First-principles data

| crystal | symmetry | system | theory | result |
|---|---|---|---|---|
| Cu-Al compound Cu₄Al | P3̄m1 | - | DFT-PBEsol | near-Fermi-level density of states (DOS, window half-width ≈ 0.2 eV) 0.325 states/eV per atom |
| NbSn2 | I4/mcm | - | optPBE-vdW | near-Fermi-level density of states (DOS, window half-width ≈ 0.2 eV) 0.649 states/eV per atom |
| Ti-Au-Zn compound TiAuZn₂ | F4̄3m | (110) facet, film 4.4 angstroms in thickness | rev-vdW-DF2 | near-Fermi-level density of states (DOS, window half-width ≈ 0.2 eV) 0.960 states/eV per atom |
| Ti-Cr compound Ti₇Cr₆ | R3̄m | (101̄1) facet, film 4.1 angstroms in thickness | DFT-HSE06 | near-Fermi-level density of states (DOS, window half-width ≈ 0.2 eV) 0.918 states/eV per atom |
| La2Au | Pnma | (001) surface, 9.4 Å film | DFT-r2SCAN | near-Fermi-level density of states (DOS, window half-width ≈ 0.2 eV) 1.185 states/eV per atom |
| Ag₂CuInS₄ (silver copper indium sulfide) | I4̄ | - | DFT (LDA) | near-Fermi-level density of states (DOS, window half-width ≈ 0.2 eV) 0.711 states/eV per atom |
| hafnium monoboride | Cmcm | - | HSEsol | near-Fermi-level density of states (DOS, window half-width ≈ 0.2 eV) 0.324 states/eV per atom; mean Fermi velocity ⟨v_F⟩ 6.509 10⁵ m/s |
| Ba-Sr-In compound BaSrIn | - | (110) surface slab, roughly 14 angstroms thick | HISS | near-Fermi-level density of states (DOS, window half-width ≈ 0.2 eV) 1.285 states/eV per atom |
| Lu-Ir compound Lu₅Ir₂ | C2/c | (001) facet, film 10.4 angstroms in thickness | DFT-r2SCAN | near-Fermi-level density of states (DOS, window half-width ≈ 0.2 eV) 0.839 states/eV per atom |
| Nb₂Te₃ (niobium telluride) | C2/m | (100) facet, film 18.6 angstroms in thickness | optB88-vdW | near-Fermi-level density of states (DOS, window half-width ≈ 0.2 eV) 0.572 states/eV per atom |
| Hf2PtSi2 | P4/mbm | (100) surface, 9.5 Å film | DFT-PBEsol | near-Fermi-level density of states (DOS, window half-width ≈ 0.2 eV) 0.468 states/eV per atom |
| Pd2AuCu2 | C2/m | (001) surface, 8.6 Å film | TASK | near-Fermi-level density of states (DOS, window half-width ≈ 0.2 eV) 0.346 states/eV per atom |